First-principles data

rev-vdW-DF2 predicts that the elementary step CH₃CCH₂* → CH₃C* + CH₂* over Al/Cu-terminated CuAl₂(101) (θ phase) has a TS bond distance of the cleaving C–C bond of 2.35 Å, a magnitude of the TS imaginary frequency with the slab atoms held fixed of 128 cm-1, a net Bader charge of the adsorbate at the transition state of -2.04 e and a ZPVE correction to the forward barrier height of -0.09 eV. rev-vdW-DF2 gives the ring-opening step cyclo[C(CH)CHCHCHCH]* -> CHCHCHCHCCH* on the Ir(100) surface a TS bond distance of the cleaving C–C bond of 1.97 Å, a magnitude of the TS imaginary frequency with the slab atoms held fixed of 456 cm-1, a net Bader charge of the adsorbate at the transition state of -0.49 e and a ZPVE correction to the forward barrier height of -0.06 eV.